Computed values

Task: estimate the DD-PBE0 on HSE06 geometries result for Fe on Ga's site next to a vacancy of Ga in wurtzite GaN in P63mc (charge -3, spin 5/2, about C1 symmetry, nucleus: Ga with 4 N at 1.92 to 1.96 Å, 3.2 Å from the atom with the most spin, the higher in isotropic coupling's size of 2 such).
Answer: CQ(⁶⁹Ga) -9.16 MHz and Voronoi spin population of the atom 0.010 electrons

Task: estimate the r2SCAN on HSE06 geometries result for the vacancy–titanium complex (V_Ga–Ti_Ga) in beta-gallium sesquioxide in C2/m, no. 12 (charge 0, spin 1, on the Ga site with 4 O at a mean 1.84 Å and the Ga site with 4 O at a mean 1.84 Å, about C2h symmetry, nucleus: Ga with 4 O at 1.83 to 1.88 Å, 3.25 Å from the atom with the most spin, mean of 4 alike).
Answer: CQ(⁶⁹Ga) 14.6 MHz and Voronoi spin population of the atom -0.001 electrons